Simulation summary

Crystal & Symmetry & System & Functional & Remark & Result \\
\hline
Ni2Cu2Al & I4/mmm & - & MS0 & - & density of states within about 0.2 eV of the Fermi energy 0.428 states/eV per atom \\
NbW4Mo & C2/m & +3% uniaxial strain along [010], other dimensions held & HSE06 & - & density of states within about 0.2 eV of the Fermi energy 0.287 states/eV per atom; strain energy 20.17 meV per atom; stress along the uniaxial loading direction (positive for tension) 12.78 GPa \\
L12 NbIr3 & - & +2% uniaxial strain along [110] & r²SCAN+D3(BJ)-ATM & - & density of states within about 0.2 eV of the Fermi energy 0.353 states/eV per atom; average Fermi velocity 6.496 10⁵ m/s; strain energy 9.967 meV per atom; stress along the uniaxial loading direction (positive for tension) 10.49 GPa \\
Y6Al2N & Fm-3m & - & LDA & doubtful: the average over energy may be far from the value at the Fermi level itself, and can even change the other way & density of states within about 0.2 eV of the Fermi energy 0.735 states/eV per atom \\
LaCaCu2Ga2 & P-3m1 & on the lattice of SrCaCu2Ga2 & r2SCAN & - & density of states within about 0.2 eV of the Fermi energy 0.779 states/eV per atom; isotropically averaged Drude plasma energy 4.715 eV; free-carrier plasma energy in the ab plane 5.152 eV; ωp ∥ c 3.689 eV; orientationally averaged ρλ figure of merit 11.88 10⁻¹⁶ Ω m²; basal-plane ρλ 10.41 10⁻¹⁶ Ω m² \\
Lu3As2S & P-3m1 & on the lattice of Sc3As2S & LDA & - & density of states within about 0.2 eV of the Fermi energy 0.215 states/eV per atom \\
MoPt2-type CrNi2 & - & - & HISS & - & density of states within about 0.2 eV of the Fermi energy 0.472 states/eV per atom; average Fermi velocity 5.543 10⁵ m/s \\
Ga2B2NAs3 & Cm & - & HSE06 & - & density of states within about 0.2 eV of the Fermi energy 0.058 states/eV per atom \\
HfPtSi & P63mc & - & HSE06 & - & density of states within about 0.2 eV of the Fermi energy 0.168 states/eV per atom \\
CrB-type yttrium monosilicide & Cmcm & -3% uniaxial strain along [010] & HSE06 & - & density of states within about 0.2 eV of the Fermi energy 0.412 states/eV per atom; average Fermi velocity 5.516 10⁵ m/s; strain energy 12.87 meV per atom; stress along the uniaxial loading direction (positive for tension) -6.635 GPa \\
Rh2CuGa & Fm-3m & - & PBEsol & - & density of states within about 0.2 eV of the Fermi energy 0.992 states/eV per atom; average Fermi velocity 3.474 10⁵ m/s; modulus of rigidity (Hill average) 83.88 GPa; Young's modulus (Voigt–Reuss–Hill average) 223.3 GPa; C11 281.0 GPa; C12 190.4 GPa \\
VPtGa2 & P4/mmm & - & r²SCAN-L & - & density of states within about 0.2 eV of the Fermi energy 0.673 states/eV per atom; average Fermi velocity 3.382 10⁵ m/s \\